First-principles data

Within B3LYP, Cu2GeSSe2 (Cmc21, orthorhombic) (+1.2% (010) biaxial strain) is found to have a calculated minimum vertical band gap of 1.134 eV.
Within optB86b-vdW, Mg3MoP4 (Pmn21, orthorhombic) (ε_[100] = -0.5%, uniaxial) is found to have a calculated minimum vertical band gap of 0.904 eV.
H3OI (R3m) was studied in HSE06+D3, where its calculated minimum vertical band gap equals 4.972 eV.
Fr2NaScBr2Cl4 (I4/mmm, tetragonal) (in the unit cell of Fr2AgScBr2Cl4) was studied in HSE06, where its calculated minimum vertical band gap equals 5.037 eV.
SrF2 (Pnma) was studied in HSE06, where its calculated minimum vertical band gap equals 9.410 eV.
Within PBEsol, Mg2HgZn2S5 (I-4m2, tetragonal) (at p = 1.5 GPa) is found to have a calculated minimum vertical band gap of 1.533 eV.
Within r2SCAN+D3(BJ), ordered Mg0.75Zn0.25Se (R-3m, rhombohedral) is found to have a calculated minimum vertical band gap of 1.864 eV.
Within PBEsol, V2MoO8 (Cmm2, orthorhombic) (+2% (001) biaxial strain) is found to have a calculated minimum vertical band gap of 1.109 eV.